Computed values

## monoclinic HfO2 (P21/c), interstitial N, net spin 1 μB at charge 0 and 0 μB at charge -1
HISS results
configuration-coordinate difference ΔQ between the q = 0 and q = -1 equilibrium geometries: 4.02 amu^½ Å
largest atomic displacement between the 0 and -1 charge states: 0.40 angstrom

## SiGe (F-43m) with In on 6.25% of the Si sites (1.5×10²¹ cm⁻³), ordered alloy, periodic array of neutral dopants, at the undoped r2SCAN lattice, no spin-orbit coupling
r2SCAN meta-GGA results
remark: not checked against measurements
Fermi level position below the VBM in a rigid-band model of the undoped host with the same number of holes: 0.451 eV
Fermi-level density of states N(EF) for the same number of holes in rigid host bands: 5.5e+21 per eV per cm³

## Cl atom transfer from adsorbed Ta(CH₃)₂Cl to the Si-terminated TaSi₂(101̄2) surface, leaving Ta(CH₃)₂*
rev-vdW-DF2 results
remark: this method puts whole depositions too far uphill; the surface itself rearranges
reaction energy E_rxn, non-interacting separate adsorbates: 0.21 eV

## titanium substituted for silicon at the (131) twin boundary in C54-structured TiSi₂, one antisite atom per 0.73 nm², with a the shortest axis and c the longest
r2SCAN meta-GGA results
remark: not checked against measurements
Rice-Wang change in cleavage energy per antisite atom, negative when the antisite atom embrittles, with the atom kept in the surface site it has on cleavage: -0.01 eV
change in the work of separation per area (antisite atom left where the cleavage finds it): 0.00 J/m²
free-surface segregation energy from a substitutional site in bulk TiSi2 (negative if bound) (antisite atom left where the cleavage finds it): -1.00 eV

## Al substituting for Ti in a TiN(001)/monoclinic HfO₂(010)/TiN(001) stack carrying 7.5 extra O atoms per nm², interface 1, electrode-side interfacial plane, coordination 5 N + 1 O, 9.4×10^13 cm^-2
LAK results
remark: one site in one model; only its sign was checked against measurements
change in electron barrier height, ΔΦB,n (positive = higher EWF): 0.01 eV

## Mn–Sr pair (neutral atoms, isolated), pair energy minus the sum of the isolated-atom energies, lowest state found
scalar-relativistic LDA results
remark: not checked against measurements
interaction energy ΔE_int at 0.25 Å: 9782.2 eV
interaction energy ΔE_int at 0.3 Å: 6481.9 eV
interaction energy ΔE_int at 0.35 Å: 4333.6 eV
interaction energy ΔE_int at 0.4 Å: 2976.8 eV
interaction energy ΔE_int at 0.45 Å: 2128.1 eV
interaction energy ΔE_int at 0.5 Å: 1562.5 eV

## a-HfO₂/ML-WS₂, model's 9 O atoms bonded to two Hf in the amorphous HfO2 in a stack
PBEsol on HSE06+D3(BJ) geometries results
remark: atoms' shifts narrowly missed their lab check; one small model of the interface
site-averaged O 1s XPS binding energy shift from the mean peak position inside the amorphous HfO₂ (initial-state approximation): -0.53 eV
minimum O 1s binding-energy shift in the initial-state approximation, referenced to the mean line inside the amorphous HfO₂ layer: -0.70 eV
highest initial-state contribution to the oxygen 1s binding-energy shift relative to the mean line inside the a-HfO₂: -0.31 eV

## wet-etch step in which aqueous OH⁻ breaks the Ge-Te bond of the GeTe cluster model GeH₂(OH)-TeGeH₃, 3 additional explicit water molecules, 1 M etchant, direct pathway without adduct formation
ωB97M-V/C-PCM//B3LYP-D4 results
remark: this method missed its lab check
maximum Gibbs energy rise from the reactants or any minimum to a later transition state at 25 °C: 34.4 kJ mol⁻¹
decadic logarithm of the Eyring–Polanyi rate per bond in s⁻¹ at 25 °C with etchant at 1 mol dm⁻³: 6.8

## β-phase Si₃N₄(0001) with surface group densities of 6.0 nm⁻² (NH₂) and 6.0 nm⁻² (NH), reaction N-H* + Si(nPr)Cl3 → N-Si(nPr)Cl2* + HCl (first ligand exchange), surface supercell of 1.50 nm²
HSE06-D3(BJ)//r2SCAN+rVV10 results
remark: r2SCAN+rVV10 missed its lab check on barriers; other bonds change too
activation energy of the reverse reaction starting from the adsorbed products: 1.33 eV
overall activation energy, largest rise from any state to a later one, with desorption included: 1.10 eV

## electron ionization of gaseous CF₃CF₂CH₃ with neutral loss of CH₃CF₂ to leave CF₃⁺ and 2 free electrons, parent molecule: 1,1,1,2,2-pentafluoropropane
ωB97M-V//ωB97X-D3(BJ) results
0 K thermochemical threshold energy: 13.08 eV

## a free-standing (011) film of 8 cation layers cut from polar orthorhombic (Pca21) Hf0.5Zr0.5O2, polar axis c, Hf and Zr in alternate planes, with 2 × (O replaced by 2 F) on each face per 37 Å² cell
r2SCAN+rVV10 results
remark: not checked against measurements
layer-averaged bond length for cation layer 7 (layer 1 at the positive polar face): 2.121 angstrom
layer-averaged bond length for cation layer 8 (layer 1 at the positive polar face): 2.054 angstrom

## hydroxylated α-cristobalite SiO₂(101) (single silanols, 4.9 OH/nm²), O atom (bonded to Mo) of intact adsorbed MoOCl4, θ = 0.61 nm⁻²
r2SCAN on r2SCAN+rVV10 geometries results
atoms-in-molecules (AIM) charge on O in the ground state: -0.65 e
Bader charge on O in the core-hole state, including the charge of the hole: -0.45 e
Bader electron gain ΔN of the adsorbate in response to core ionization (overestimates the transferred charge): 0.11

## gaseous InCl(OEt), name: chloro(ethoxo)indium
ωB97M-V without VV10//ωB97X-D3(BJ) results
permanent electric dipole moment: 3.72 D

## interfacial Mg in the coincidence cell of Cu(111) on Ta-terminated trigonal Ta₂N(0001), solute coverage 1 atom per 0.72 nm², 13:9 coincidence cell, 13.9° rotation, Ta₂N strained -1.2% and -1.2%
DFT (PBEsol) results
remark: the same calculation in r2SCAN missed its lab check; an idealized interface, with no sites tried inside the Ta2N; the conductor would break within itself first
Rice-Wang strengthening energy per solute atom (positive = strengthening, negative = embrittling), solute remaining on the Cu surface: -0.49 eV

## BF₃/(2×1)-O/Mo(110) with half a monolayer of threefold-site O, adsorbed without dissociation, 0.89/nm²
r2SCAN+rVV10 results
adsorbate net charge from Bader analysis: -0.01 e
work function change upon adsorption: 0.65 eV

## H₂O/Cl/Si₀.₅Ge₀.₅(100)-(2×1) with 1 ML Cl, i.e. one Cl per surface dimer atom, adsorbed without dissociation, 0.82/nm²
RPBE-D3//r2SCAN+rVV10 results
remark: not checked against measurements; one random arrangement of the alloy
E_ads (negative for stable adsorption): -0.34 eV

## gaseous ZrF4(PH3), name: tetrafluoro(phosphine)zirconium
ωB97X-D3(BJ) results
Zr–F distance (center to ligand): 1.918 angstrom
R_Zr–P: 2.897 angstrom
smallest F–Zr–F valence angle: 102 degrees
largest ∠F–Zr–F: 116 degrees
min ∠F-Zr-P: 78 degrees
widest F–Zr–P angle: 180 degrees

## GaN (#186), Bi substituting for N at an extrinsic stacking fault (ESF) on (0001), charge state 0
r2SCAN meta-GGA results
net atomic charge of Bi from Bader analysis, site nearest the fault plane: -0.72 e
nearest-neighbor distance of Bi on the site nearest the fault plane: 2.403 angstrom
Q_Bader(Bi), far from the fault: -0.75 e
distance between Bi and its closest neighboring atom, far from the fault: 2.411 angstrom
relaxation volume at a bulk-like site far from the fault plane: 26.6 Å^3

## Al-doped m-ZrO₂ (P21/c), 6.25 cat% Al, with 1.56% compensating O vacancies, in-plane lattice fixed to the polar phase's (001) plane at -1% biaxial strain, most stable orientation of this phase, one Zr₃₀Al₂O₆₃ special quasirandom structure
DFT (PBEsol) results
remark: not checked against measurements
energy above the polar Pca2_1 film: -34.3 meV per formula unit

## gaseous SiH2I2, name: diiodosilane
binary-encounter-Bethe (BEB) theory on Hartree-Fock orbitals with an ωB97M-V threshold results
remark: not checked against measurements
kiz (Maxwellian, Te = 2 eV): 6.3e-16 m³/s
kiz (Maxwellian, Te = 3 eV): 4.8e-15 m³/s
kiz (Maxwellian, Te = 5 eV): 2.8e-14 m³/s
kiz (Maxwellian, Te = 10 eV): 1.2e-13 m³/s

## Li–Tc pair (neutral atoms, isolated), pair energy minus the sum of the isolated-atom energies, lowest state found
scalar-relativistic MP2 results
remark: not checked against measurements
interaction energy ΔE_int at 0.1 Å: 8804.9 eV
interaction energy ΔE_int at 0.125 Å: 6072.4 eV
interaction energy ΔE_int at 0.15 Å: 4392.5 eV
interaction energy ΔE_int at 0.2 Å: 2566.4 eV
interaction energy ΔE_int at 0.25 Å: 1667.4 eV
interaction energy ΔE_int at 0.3 Å: 1142.9 eV

## 4H-SiC, substitutional Mg on the Si site (Mg_Si), 4H polytype, charge 0, spin 1, on the quasi-cubic site of Si, about Cs symmetry, nucleus: C with 3 Si at 1.84 to 1.85 Å and 1 Mg at 2.11 Å, 3.47 Å from the atom with the most spin, mean of 2 alike
r2SCAN on HSE06 geometries results
remark: in a test radical the isotropic part was over 25% off the all-electron value
A_iso(¹³C): 24.6 MHz
b(¹³C) (where A∥ = a + 2b): 16.5 MHz

## gas-phase reaction C6H5NH2 + Si(NH2)4 → NH3 + Si(NH2)3(NHC6H5), second reactant: a molecular model of an amino group; surface modeled: silicon nitride
ωB97X-D3(BJ) results
H–N bond distance (reacting bond, first reactant): 1.01 angstrom
MBO(H–N) for the reacting bond in the first reactant: 0.98
reacting Si-N bond distance in reactant 2: 1.72 angstrom
Mayer bond order in reactant 2 of the Si–N bond involved in the reaction: 1.18
q_Hirshfeld(Si) in reactant 2: 0.46 e

## NbO(OH)⁻ + OH channel of dissociative attachment to NbO(OH)₂ in the gas phase
CCSD(T)//ωB97X-D3(BJ) results
remark: not checked against measurements; some of this molecule's thresholds have a large triples correction; a ground state's spin is unsure
0 K thermochemical threshold energy: 4.30 eV